Calculated properties

BaCa2Ti2H14 [I4/mmm, #139] by DFT (r2SCAN) → formation enthalpy -0.58 eV/atom
AgMnF4 [P2_1/c, #14] by r2SCAN+U → formation enthalpy -2.28 eV/atom
PuPt3 [Pm-3m, #221] by DFT (r2SCAN) → formation enthalpy -0.87 eV/atom [observed: formation enthalpy -219 kJ/mol (298 K, Knudsen effusion mass spectrometry)]
Na3BS3 (sodium orthothioborate) [C2/c, #15] by DFT (r2SCAN) → formation enthalpy -1.13 eV/atom